DFT results

compound & theory & remark & unrelaxed W_sep [J/m²] & interfacial separation d_int [Å] & WF of the contact [eV] & sheet-induced vacuum level shift [eV] \\
\hline
ML GaTe in contact with Ti(10-11) & r2SCAN+rVV10 & the sheet didn't stay whole & 2.60 & 2.19 & 3.94 & 0.560 \\
ML SnSe in contact with CoSi2(111) & r2SCAN+rVV10 & the sheet didn't stay whole & 1.03 & 2.43 & 5.29 & -0.850 \\
ML phosphorene in contact with MoSi2(110) & r2SCAN+rVV10 & - & 1.67 & 2.48 & 4.09 & 0.476 \\
ML ZrS2 in contact with Nb(110) & r2SCAN+rVV10 & the sheet didn't stay whole & 2.90 & 1.87 & 4.65 & 0.600 \\
ML PdSe2 in contact with NiAl(110) & r2SCAN+rVV10 & the sheet didn't stay whole & 2.21 & 2.17 & 4.86 & 0.338 \\
monolayer PbI2 on Ni(111) & r2SCAN+rVV10 & - & 0.601 & 2.54 & 4.83 & -0.932 \\
ML MoSe2 in contact with NbC(100) & r2SCAN+rVV10 & - & 0.591 & 3.11 & 3.73 & 0.398 \\
ML Bi2Te3 in contact with TaS2 & r2SCAN+rVV10 & - & 0.277 & 3.34 & 6.13 & -0.636 \\
ML PdSe2 in contact with Ag(111) & r2SCAN+rVV10 & - & 0.927 & 2.40 & 4.55 & 0.127 \\
ML SnO in contact with Fe(110) & r2SCAN+rVV10 & - & 1.75 & 2.35 & 4.93 & -1.08 \\
ML MoTe2 in contact with Al(100) & r2SCAN+rVV10 & - & 0.423 & 3.26 & 4.40 & -0.0356 \\
ML MoTe2 in contact with Pt(100) & r2SCAN+rVV10 & - & 1.69 & 2.38 & 5.81 & -1.39 \\
ML PdS2 in contact with PtTe & r2SCAN+rVV10 & - & 0.326 & 3.16 & 4.78 & 0.0813 \\
ML ZrS2 in contact with Zr(10-10) & r2SCAN+rVV10 & the sheet didn't stay whole & 3.36 & 1.46 & 3.94 & 1.34 \\
ML PtTe2 in contact with NiAl(110) & r2SCAN+rVV10 & - & 1.08 & 2.55 & 4.91 & -0.308 \\
ML GeSe in contact with Al(110) & r2SCAN+rVV10 & the sheet didn't stay whole & 1.30 & 2.51 & 4.10 & 0.0814 \\